Calculations on TiIr2Ga (I4/mmm) (-3% uniaxial strain along [001], other dimensions held) with MS1 yield a density of electronic states g(E) within roughly 0.2 eV on either side of the Fermi level of 0.232 states/eV per atom and a mean magnitude of the group velocity on the Fermi surface of 7.324 10⁵ m/s.
Calculations on Ti2PdAuGa4 (Amm2) with DFT-PBEsol yield a density of electronic states g(E) within roughly 0.2 eV on either side of the Fermi level of 0.701 states/eV per atom.
Calculations on MoFeIr2 (P4/mmm) (+1.2% [001] uniaxial strain) with optB86b-vdW yield a density of electronic states g(E) within roughly 0.2 eV on either side of the Fermi level of 0.756 states/eV per atom, a mean magnitude of the group velocity on the Fermi surface of 3.984 10⁵ m/s, a total energy per atom referenced to zero strain of 2.436 meV per atom and a uniaxial stress σ (positive in tension) of 4.867 GPa.
With DFT (LDA), we obtain for RhCo2Ni (Pmm2) (+1.5% biaxial strain in the (001) plane) a density of electronic states g(E) within roughly 0.2 eV on either side of the Fermi level of 1.123 states/eV per atom, a mean magnitude of the group velocity on the Fermi surface of 2.701 10⁵ m/s, a spin polarization near EF of -31.03 %, a maximum local spin moment of 1.693 μ_B, an E_MCA (positive: easy axis, negative: easy plane) of -0.048 meV per atom and a MAE per unit volume (positive for easy-axis anisotropy) of -0.685 MJ/m³.
With DFT (LDA), we obtain for VPt2Se3Te3 (Cm) a density of electronic states g(E) within roughly 0.2 eV on either side of the Fermi level of 0.573 states/eV per atom, a spin polarization near EF of 62.29 % and a maximum local spin moment of 1.732 μ_B.
Calculations on Mn2Fe3Co3 (R-3m) with vdW-DF2 yield a density of electronic states g(E) within roughly 0.2 eV on either side of the Fermi level of 1.631 states/eV per atom, a spin polarization near EF of -1.00 % and a maximum local spin moment of 1.365 μ_B.
Calculations on Pt (R-3m) with DFT-r2SCAN yield a density of electronic states g(E) within roughly 0.2 eV on either side of the Fermi level of 1.713 states/eV per atom and a mean magnitude of the group velocity on the Fermi surface of 3.784 10⁵ m/s.
With DFT (LDA), we obtain for PtCo4 (I4/m) a density of electronic states g(E) within roughly 0.2 eV on either side of the Fermi level of 1.089 states/eV per atom, a spin polarization near EF of -68.20 % and a maximum local spin moment of 1.706 μ_B.
Calculations on Sr2ZrPt3Sb4 (P-4m2) (-1.2% (001) biaxial strain) with r²SCAN+rVV10 yield a density of electronic states g(E) within roughly 0.2 eV on either side of the Fermi level of 0.437 states/eV per atom.
Calculations on Pt5Sn2 (P4/mmm) (+1% [110] uniaxial strain) with DFT-HSE06 yield a density of electronic states g(E) within roughly 0.2 eV on either side of the Fermi level of 0.161 states/eV per atom.
With v2-sregTM, we obtain for Ti4InGeN2 (P-6m2) a density of electronic states g(E) within roughly 0.2 eV on either side of the Fermi level of 0.543 states/eV per atom.
Calculations on Sn2SSe (P-4m2) with LAK yield a density of electronic states g(E) within roughly 0.2 eV on either side of the Fermi level of 0.550 states/eV per atom and a mean magnitude of the group velocity on the Fermi surface of 4.890 10⁵ m/s.